{"compound": "amorphous HfO2 surface with an OH density of 6.7 nm⁻²", "system": "(cyclopentadienyl)tris(dimethylamido)zirconium adsorbed on a full inhibitor layer of (dimethylamino)trimethylsilane (bound by SiMe3(NMe2) + H* → SiC3H9* + C2H7N; 2.5 per nm²), less one molecule per cell,, cell footprint 1.19 nm²", "method": "r2SCAN+rVV10", "remark": "one patch of a glass that a learned potential made", "closest H···Hf contact, H of the molecule to Hf of the surface [Å]": 3.09, "height of the precursor Zr atom above the topmost heavy atom of the undisturbed layer [Å]": 0.1, "sum of the Bader net atomic charges over the adsorbed molecule [e]": 0.01}